Simulation summary

According to rev-vdW-DF2, the band of the skeletal bend at C bonded to three C and Ru (the 3rd highest in wavenumber of 4 such; 2 modes per cell) at the reacting site after the step O-H* + Ru(EtCp)(dmpd) → O-Ru(dmpd)* + EtCpH (dmpd = 2,4-dimethylpentadienyl) on α-cristobalite SiO2(101) surface with 4.9 single silanol groups per nm² (1.6 nm² cell) (remark: not checked against measurements; the product may have lower forms) has an IR intensity per cell with the field normal to the surface of 11 km/mol.